elementary step CH2CH* → CH2C* + H* at the Si/Ti-terminated (0001) surface of Ti5Si3; harmonic transition-state theory on rev-vdW-DF2 (remark: this method missed its lab check on barriers; the program warned about an electronic state; an adsorbed atom has sunk below the surface); lg(k_rev/s⁻¹) at 300 °C, site-normalised, unit coverages -2.5
the reaction Al(EtCp)I2* → AlI2* + (EtCp)* on Al/Ir-terminated IrAl(110); harmonic transition-state theory on RPBE//rev-vdW-DF2 (remark: further bonds break past the saddle); lg(k_rev/s⁻¹) at 300 °C, site-normalised, unit coverages 5.8; reactive sticking coefficient at 300 °C (log10) -0.1